Crystal & Symmetry & Theory & Volume [Å³/atom] \\
\hline
Cu3Ge15O26 & P1, triclinic & DFT (r2SCAN) & 10.4 \\
LiCoAs (lithium cobalt arsenide) & P4/nmm, tetragonal & DFT (r2SCAN) & 14.3 \\
Y3Te2Se2 & C2/m, monoclinic & r²SCAN+rVV10 & 29.3 \\
La2CuSbSe5 & Pnma, orthorhombic & r²SCAN+rVV10 & 25.0 \\
Zr6MnFeCo9ZnSn6 & P1, triclinic & DFT (r2SCAN) & 17.0 \\
NaSc2PS2 & P-3m1, trigonal & r²SCAN+rVV10 & 19.5 \\
NaW2SbO8 & P-1, triclinic & r²SCAN+rVV10 & 13.4 \\
ordered In0.875Al0.125As & F-43m, cubic & r²SCAN+rVV10 & 27.4 \\